| Formula | Space group | Method | Formation energy [eV atom⁻¹] | expt. |
|---|---|---|---|---|
| ErPdGa | Pnma | r2SCAN | -0.96 | - |
| RhSn | P213 | r2SCAN | -0.46 | - |
| tetragonal AgCuZnSiTe4 | I-4 | r2SCAN | -0.21 | - |
| SeF6 | R-3 | HSE06+D3 | -1.70 | - |
| monoclinic Ti8Mo2Os | C2/m | r2SCAN | -0.18 | - |
| trigonal LiTi3Te6 | P-3m1 | r2SCAN+rVV10 | -0.89 | - |
| tetragonal ZnNi2O4 | I41/a | r2SCAN+U | -1.22 | - |
| zircon-type ScVO4 | I41/amd | HSE06 | -3.00 | - |
| trigonal Ca7MnRu16O48 | P-31m | r2SCAN | -1.60 | - |
| monoclinic Er2C2Se | C2/c | r2SCAN | -1.11 | - |
| brookite titanium dioxide | - | r2SCANh | -3.36 | formation enthalpy = -941.8 kJ/mol (brookite, 298 K) |
| rhombohedral HgZnSeS | R3m | r2SCAN+rVV10 | -0.53 | - |